{"formula": "Be2GaPN4", "sg": "Pmn21, No. 31", "xc": "HSE06", "N_v*K* (electrons, HSE06)": 1.1, "HSE06 electron effective mass along the lightest direction [m_e]": 0.26, "maximum eigenvalue of the electron effective mass tensor at the HSE06 level [m_e]": 0.63, "min[E_CB2(k) − E_CB1(k)] for k near the CBM (HSE06) [eV]": 0.64, "assured N_v*K* for electrons (HSE06)": 1.1, "assured m*_DOS,e (HSE06) [m_e]": 0.41}
{"formula": "orthorhombic Bi2MoO6", "xc": "HSE06", "N_v*K* (electrons, HSE06)": 1.2, "HSE06 electron effective mass along the lightest direction [m_e]": 0.86, "maximum eigenvalue of the electron effective mass tensor at the HSE06 level [m_e]": 10.57, "min[E_CB2(k) − E_CB1(k)] for k near the CBM (HSE06) [eV]": 0.03, "assured N_v*K* for electrons (HSE06)": 1.2, "assured m*_DOS,e (HSE06) [m_e]": 1.76}
{"formula": "SrC2", "sg": "P42/mmc", "xc": "HSE06", "N_v*K* (electrons, HSE06)": 1, "HSE06 electron effective mass along the lightest direction [m_e]": 0.35, "maximum eigenvalue of the electron effective mass tensor at the HSE06 level [m_e]": 0.57, "min[E_CB2(k) − E_CB1(k)] for k near the CBM (HSE06) [eV]": 1.5, "assured N_v*K* for electrons (HSE06)": 1, "assured m*_DOS,e (HSE06) [m_e]": 0.48}
{"formula": "Mg7Zn5O12", "sg": "P4/mmm, No. 123", "xc": "HSE06", "N_v*K* (electrons, HSE06)": 1, "HSE06 electron effective mass along the lightest direction [m_e]": 0.30, "maximum eigenvalue of the electron effective mass tensor at the HSE06 level [m_e]": 0.33, "min[E_CB2(k) − E_CB1(k)] for k near the CBM (HSE06) [eV]": 1.67, "assured N_v*K* for electrons (HSE06)": 1, "assured m*_DOS,e (HSE06) [m_e]": 0.31}
{"formula": "barium zincate (BaZnO2)", "sg": "P3121, No. 152", "xc": "HSE06", "N_v*K* (electrons, HSE06)": 1, "HSE06 electron effective mass along the lightest direction [m_e]": 0.37, "maximum eigenvalue of the electron effective mass tensor at the HSE06 level [m_e]": 0.41, "min[E_CB2(k) − E_CB1(k)] for k near the CBM (HSE06) [eV]": 1.47, "assured N_v*K* for electrons (HSE06)": 1, "assured m*_DOS,e (HSE06) [m_e]": 0.39}
{"formula": "Mg3Be8Al6Si2N16", "sg": "P-3m1, No. 164", "xc": "HSE06", "N_v*K* (electrons, HSE06)": 1.1, "HSE06 electron effective mass along the lightest direction [m_e]": 0.50, "maximum eigenvalue of the electron effective mass tensor at the HSE06 level [m_e]": 1.40, "min[E_CB2(k) − E_CB1(k)] for k near the CBM (HSE06) [eV]": 0.14, "assured N_v*K* for electrons (HSE06)": 1.1, "assured m*_DOS,e (HSE06) [m_e]": 0.69}
{"formula": "ordered Sc0.125Al0.875N", "sg": "Cm, No. 8", "xc": "HSE06", "N_v*K* (electrons, HSE06)": 1, "HSE06 electron effective mass along the lightest direction [m_e]": 0.31, "maximum eigenvalue of the electron effective mass tensor at the HSE06 level [m_e]": 0.32, "min[E_CB2(k) − E_CB1(k)] for k near the CBM (HSE06) [eV]": 0.51, "assured N_v*K* for electrons (HSE06)": 1, "assured m*_DOS,e (HSE06) [m_e]": 0.31}
{"formula": "BaSr2(AsO4)2", "sg": "R-3m, No. 166", "xc": "HSE06", "N_v*K* (electrons, HSE06)": 1, "HSE06 electron effective mass along the lightest direction [m_e]": 0.40, "maximum eigenvalue of the electron effective mass tensor at the HSE06 level [m_e]": 0.42, "min[E_CB2(k) − E_CB1(k)] for k near the CBM (HSE06) [eV]": 1.27, "assured N_v*K* for electrons (HSE06)": 1, "assured m*_DOS,e (HSE06) [m_e]": 0.40}
{"formula": "ZnBe2N2", "sg": "P-3m1", "xc": "HSE06", "N_v*K* (electrons, HSE06)": 4.9, "HSE06 electron effective mass along the lightest direction [m_e]": 0.57, "maximum eigenvalue of the electron effective mass tensor at the HSE06 level [m_e]": 1.12, "min[E_CB2(k) − E_CB1(k)] for k near the CBM (HSE06) [eV]": 1.64, "assured N_v*K* for electrons (HSE06)": 4.9, "assured m*_DOS,e (HSE06) [m_e]": 1.97}
{"formula": "strontium dialuminate (SrAl4O7)", "sg": "P63/m, No. 176", "xc": "HSE06", "N_v*K* (electrons, HSE06)": 1, "HSE06 electron effective mass along the lightest direction [m_e]": 0.45, "maximum eigenvalue of the electron effective mass tensor at the HSE06 level [m_e]": 0.51, "min[E_CB2(k) − E_CB1(k)] for k near the CBM (HSE06) [eV]": 0.58, "assured N_v*K* for electrons (HSE06)": 1, "assured m*_DOS,e (HSE06) [m_e]": 0.46}
{"formula": "Mg4Zn3O7", "sg": "P63, No. 173", "xc": "HSE06", "N_v*K* (electrons, HSE06)": 1, "HSE06 electron effective mass along the lightest direction [m_e]": 0.33, "maximum eigenvalue of the electron effective mass tensor at the HSE06 level [m_e]": 0.34, "assured N_v*K* for electrons (HSE06)": 1, "assured m*_DOS,e (HSE06) [m_e]": 0.33, "minimum direct CB1–CB2 splitting near the CBM (HSE06, up to 5 eV) [eV]": 3.27}
{"formula": "Sr2[B(OH)4](PO4)", "sg": "I-4, No. 82", "xc": "HSE06", "N_v*K* (electrons, HSE06)": 1, "HSE06 electron effective mass along the lightest direction [m_e]": 0.47, "maximum eigenvalue of the electron effective mass tensor at the HSE06 level [m_e]": 0.56, "min[E_CB2(k) − E_CB1(k)] for k near the CBM (HSE06) [eV]": 0.81, "assured N_v*K* for electrons (HSE06)": 1, "assured m*_DOS,e (HSE06) [m_e]": 0.49}
{"formula": "CdAl2O4", "sg": "R-3m", "xc": "HSE06", "N_v*K* (electrons, HSE06)": 1, "HSE06 electron effective mass along the lightest direction [m_e]": 0.30, "maximum eigenvalue of the electron effective mass tensor at the HSE06 level [m_e]": 0.40, "min[E_CB2(k) − E_CB1(k)] for k near the CBM (HSE06) [eV]": 2.78, "assured N_v*K* for electrons (HSE06)": 1, "assured m*_DOS,e (HSE06) [m_e]": 0.33}
{"formula": "Sr2Be(SO4)(OH)2F2", "sg": "C2, No. 5", "xc": "HSE06", "N_v*K* (electrons, HSE06)": 1, "HSE06 electron effective mass along the lightest direction [m_e]": 0.50, "maximum eigenvalue of the electron effective mass tensor at the HSE06 level [m_e]": 0.59, "min[E_CB2(k) − E_CB1(k)] for k near the CBM (HSE06) [eV]": 1.27, "assured N_v*K* for electrons (HSE06)": 1, "assured m*_DOS,e (HSE06) [m_e]": 0.53}
{"formula": "ZnSO4", "sg": "Cmcm", "xc": "HSE06", "N_v*K* (electrons, HSE06)": 1, "HSE06 electron effective mass along the lightest direction [m_e]": 0.41, "maximum eigenvalue of the electron effective mass tensor at the HSE06 level [m_e]": 0.51, "assured N_v*K* for electrons (HSE06)": 1, "assured m*_DOS,e (HSE06) [m_e]": 0.45, "minimum direct CB1–CB2 splitting near the CBM (HSE06, up to 5 eV) [eV]": 3.12}
{"formula": "yttrium arsenate (YAsO4)", "sg": "P4/nbm, No. 125", "xc": "HSE06", "N_v*K* (electrons, HSE06)": 1.5, "HSE06 electron effective mass along the lightest direction [m_e]": 0.37, "maximum eigenvalue of the electron effective mass tensor at the HSE06 level [m_e]": 0.69, "min[E_CB2(k) − E_CB1(k)] for k near the CBM (HSE06) [eV]": 1.34, "assured N_v*K* for electrons (HSE06)": 1, "assured m*_DOS,e (HSE06) [m_e]": 0.51}
{"formula": "Nd4O5Te", "sg": "P-3m1, No. 164", "xc": "HSE06", "remark": "without spin-orbit coupling", "N_v*K* (electrons, HSE06)": 2, "HSE06 electron effective mass along the lightest direction [m_e]": 0.56, "maximum eigenvalue of the electron effective mass tensor at the HSE06 level [m_e]": 0.95, "min[E_CB2(k) − E_CB1(k)] for k near the CBM (HSE06) [eV]": 0.35, "assured N_v*K* for electrons (HSE06)": 2, "assured m*_DOS,e (HSE06) [m_e]": 1.03}
{"formula": "Mg2CdO3", "sg": "P-3m1, No. 164", "xc": "HSE06", "N_v*K* (electrons, HSE06)": 1, "HSE06 electron effective mass along the lightest direction [m_e]": 0.31, "maximum eigenvalue of the electron effective mass tensor at the HSE06 level [m_e]": 0.35, "assured N_v*K* for electrons (HSE06)": 1, "assured m*_DOS,e (HSE06) [m_e]": 0.33, "minimum direct CB1–CB2 splitting near the CBM (HSE06, up to 5 eV) [eV]": 3.88}
{"formula": "Bi2CdO4", "sg": "I4/mmm, No. 139", "xc": "HSE06", "N_v*K* (electrons, HSE06)": 1.2, "HSE06 electron effective mass along the lightest direction [m_e]": 0.24, "maximum eigenvalue of the electron effective mass tensor at the HSE06 level [m_e]": 0.90, "min[E_CB2(k) − E_CB1(k)] for k near the CBM (HSE06) [eV]": 2.72, "assured N_v*K* for electrons (HSE06)": 1.2, "assured m*_DOS,e (HSE06) [m_e]": 0.36}
{"formula": "ordered Ga0.5Al0.5N", "sg": "Pmc21, No. 26", "xc": "HSE06", "N_v*K* (electrons, HSE06)": 1, "HSE06 electron effective mass along the lightest direction [m_e]": 0.26, "maximum eigenvalue of the electron effective mass tensor at the HSE06 level [m_e]": 0.28, "min[E_CB2(k) − E_CB1(k)] for k near the CBM (HSE06) [eV]": 2.14, "assured N_v*K* for electrons (HSE06)": 1, "assured m*_DOS,e (HSE06) [m_e]": 0.26}
{"formula": "barium tetragermanate (BaGe4O9)", "sg": "P321, No. 150", "xc": "HSE06", "N_v*K* (electrons, HSE06)": 1, "HSE06 electron effective mass along the lightest direction [m_e]": 0.37, "maximum eigenvalue of the electron effective mass tensor at the HSE06 level [m_e]": 0.39, "min[E_CB2(k) − E_CB1(k)] for k near the CBM (HSE06) [eV]": 1.63, "assured N_v*K* for electrons (HSE06)": 1, "assured m*_DOS,e (HSE06) [m_e]": 0.38}
{"formula": "Ruddlesden–Popper Ba3Sn2O7", "xc": "HSE06", "N_v*K* (electrons, HSE06)": 1, "HSE06 electron effective mass along the lightest direction [m_e]": 0.32, "maximum eigenvalue of the electron effective mass tensor at the HSE06 level [m_e]": 0.59, "min[E_CB2(k) − E_CB1(k)] for k near the CBM (HSE06) [eV]": 1.83, "assured N_v*K* for electrons (HSE06)": 1, "assured m*_DOS,e (HSE06) [m_e]": 0.38}
{"formula": "Mg2ZnO3", "sg": "P-3m1, No. 164", "xc": "HSE06", "N_v*K* (electrons, HSE06)": 1, "HSE06 electron effective mass along the lightest direction [m_e]": 0.34, "maximum eigenvalue of the electron effective mass tensor at the HSE06 level [m_e]": 0.34, "assured N_v*K* for electrons (HSE06)": 1, "assured m*_DOS,e (HSE06) [m_e]": 0.33, "minimum direct CB1–CB2 splitting near the CBM (HSE06, up to 5 eV) [eV]": 3.22}
{"formula": "PoO(TeO3)", "sg": "Ima2", "xc": "HSE06", "N_v*K* (electrons, HSE06)": 2.4, "HSE06 electron effective mass along the lightest direction [m_e]": 0.36, "maximum eigenvalue of the electron effective mass tensor at the HSE06 level [m_e]": 2.08, "min[E_CB2(k) − E_CB1(k)] for k near the CBM (HSE06) [eV]": 0.17, "assured N_v*K* for electrons (HSE06)": 2.4, "assured m*_DOS,e (HSE06) [m_e]": 1.17}
{"formula": "ordered Ga0.5Al1.5O3", "sg": "R3, No. 146", "xc": "HSE06", "N_v*K* (electrons, HSE06)": 1, "HSE06 electron effective mass along the lightest direction [m_e]": 0.39, "maximum eigenvalue of the electron effective mass tensor at the HSE06 level [m_e]": 0.41, "assured N_v*K* for electrons (HSE06)": 1, "assured m*_DOS,e (HSE06) [m_e]": 0.39, "minimum direct CB1–CB2 splitting near the CBM (HSE06, up to 5 eV) [eV]": 3.27}
{"formula": "Nd2Bi2Ti3O12", "sg": "Aea2, No. 41", "xc": "HSE06", "remark": "without spin-orbit coupling", "N_v*K* (electrons, HSE06)": 1.9, "HSE06 electron effective mass along the lightest direction [m_e]": 0.47, "min[E_CB2(k) − E_CB1(k)] for k near the CBM (HSE06) [eV]": 0.34, "assured N_v*K* for electrons (HSE06)": 1.9, "assured m*_DOS,e (HSE06) [m_e]": 1.25, "minimum direct CB1–CB2 splitting near the CBM (HSE06, up to 5 eV) [eV]": 0.34}
{"formula": "Mg3Be8Al6Ge2N16", "sg": "P-3m1, No. 164", "xc": "HSE06", "N_v*K* (electrons, HSE06)": 1.2, "HSE06 electron effective mass along the lightest direction [m_e]": 0.30, "maximum eigenvalue of the electron effective mass tensor at the HSE06 level [m_e]": 0.93, "min[E_CB2(k) − E_CB1(k)] for k near the CBM (HSE06) [eV]": 0.56, "assured N_v*K* for electrons (HSE06)": 1.2, "assured m*_DOS,e (HSE06) [m_e]": 0.43}
{"formula": "barium pyroarsenate (Ba2As2O7)", "sg": "Pnma, No. 62", "xc": "HSE06", "N_v*K* (electrons, HSE06)": 1, "HSE06 electron effective mass along the lightest direction [m_e]": 0.46, "maximum eigenvalue of the electron effective mass tensor at the HSE06 level [m_e]": 0.55, "min[E_CB2(k) − E_CB1(k)] for k near the CBM (HSE06) [eV]": 0.67, "assured N_v*K* for electrons (HSE06)": 1, "assured m*_DOS,e (HSE06) [m_e]": 0.50}
{"formula": "strontium hexagallate (SrGa12O19)", "sg": "P63mc, No. 186", "xc": "HSE06", "N_v*K* (electrons, HSE06)": 1, "HSE06 electron effective mass along the lightest direction [m_e]": 0.28, "maximum eigenvalue of the electron effective mass tensor at the HSE06 level [m_e]": 0.31, "min[E_CB2(k) − E_CB1(k)] for k near the CBM (HSE06) [eV]": 0.27, "assured N_v*K* for electrons (HSE06)": 1, "assured m*_DOS,e (HSE06) [m_e]": 0.29}
{"formula": "CaNdGa3O7", "sg": "P21, No. 4", "xc": "HSE06", "remark": "without spin-orbit coupling", "N_v*K* (electrons, HSE06)": 1, "HSE06 electron effective mass along the lightest direction [m_e]": 0.40, "maximum eigenvalue of the electron effective mass tensor at the HSE06 level [m_e]": 0.42, "min[E_CB2(k) − E_CB1(k)] for k near the CBM (HSE06) [eV]": 1.46, "assured N_v*K* for electrons (HSE06)": 1, "assured m*_DOS,e (HSE06) [m_e]": 0.40}
{"formula": "LuAsO4", "sg": "I41/amd", "xc": "HSE06", "N_v*K* (electrons, HSE06)": 1, "HSE06 electron effective mass along the lightest direction [m_e]": 0.39, "maximum eigenvalue of the electron effective mass tensor at the HSE06 level [m_e]": 0.46, "min[E_CB2(k) − E_CB1(k)] for k near the CBM (HSE06) [eV]": 2.19, "assured N_v*K* for electrons (HSE06)": 1, "assured m*_DOS,e (HSE06) [m_e]": 0.42}
{"formula": "alpha-GaPO4", "sg": "P3121", "xc": "HSE06", "N_v*K* (electrons, HSE06)": 1, "HSE06 electron effective mass along the lightest direction [m_e]": 0.50, "maximum eigenvalue of the electron effective mass tensor at the HSE06 level [m_e]": 0.52, "min[E_CB2(k) − E_CB1(k)] for k near the CBM (HSE06) [eV]": 1.18, "assured N_v*K* for electrons (HSE06)": 1, "assured m*_DOS,e (HSE06) [m_e]": 0.51}